{"compound": "AgGaSSe", "space_group": "I-42d", "system": "random solid solution", "method": "r²SCAN", "formation energy [eV per atom]": -0.58}
{"compound": "(001)-oriented MgSn3Sr2Zn4 surface", "space_group": "P-4m2", "system": "Sr-terminated, with Sn beneath", "method": "r²SCAN", "work function [eV]": 2.21}